Computed values

Q: What does AM05 give for NaRbSe (P4/nmm, #129)?
A: The electron effective mass is 0.24 m_0.